FeCoGa2 in P21 by DFT-PBEsol -> calculated band gap 0.00 eV
orthorhombic Li2TeO4 (lithium tellurate) in Cmcm, #63 by r2SCAN+D3(BJ) -> calculated band gap 2.72 eV
MnBiSbTe4, two-dimensional structure by DFT-PBE -> calculated band gap 0.54 eV
Nb3TiN4 in P-6m2 by DFT-PBEsol -> calculated band gap 0.00 eV